Calculated properties

Cs2AgAs [Cmcm] was studied in PBEsol, where its directionally averaged hole effective mass (harmonic mean) equals 0.978 m0, its Voigt–Reuss–Hill shear modulus equals 7.06 GPa, its polycrystalline Young's modulus (Hill) equals 18.76 GPa, its Poisson's ratio (Voigt–Reuss–Hill average) equals 0.330, its isotropic aggregate VP equals 2.290 km s⁻¹ and its S-wave velocity of the polycrystalline material equals 1.155 km s⁻¹.
Within HSE06, monoclinic Pb2Mg2As2O8ClF [C2] (remark: doubtful) is found to have a directionally averaged hole effective mass (harmonic mean) of 4.431 m0.
Within PBEsol, rhombohedral sodium silver chloride Na4AgCl5 [R-3m] is found to have a directionally averaged hole effective mass (harmonic mean) of 1.947 m0, a Voigt–Reuss–Hill shear modulus of 13.39 GPa, a polycrystalline Young's modulus (Hill) of 35.00 GPa, an elastic stiffness c11 of 47.92 GPa and an elastic stiffness c12 of 20.51 GPa.
tetragonal Ru2Si3 was studied in PBEsol, where its directionally averaged hole effective mass (harmonic mean) equals 0.379 m0. When Ru2Si3 (orthorhombic, Pbcn) is measured, the hole mass is 7.5 m_e (derived from temperature dependence of transport, Hall mobility and Seebeck).
tetragonal Li2AgAsS4 [I-42m] was studied in GAM, where its directionally averaged hole effective mass (harmonic mean) equals 1.419 m0.
Within SCAN+rVV10, monoclinic Sn2GeS2Se4 [C2/m] is found to have a directionally averaged hole effective mass (harmonic mean) of 0.533 m0.
Within HSE06, a 2D sheet of rhombohedral MnC2O6 [R-3] (4 layers thick) (remark: doubtful: the result may have an error that comes from the set-up or the analysis) is found to have a directionally averaged hole effective mass (harmonic mean) of 1.806 m0.
Within PBEsol, Cs2K4I5Br [Amm2] is found to have a directionally averaged hole effective mass (harmonic mean) of 1.094 m0, a highest Γ-point phonon frequency of the simulation cell of 115.8 cm^-1 and an energy of mixing ΔE_mix (reference states: CsK2Br3 and CsK2I3, both in space group I4/mmm) of 8.854 meV per atom.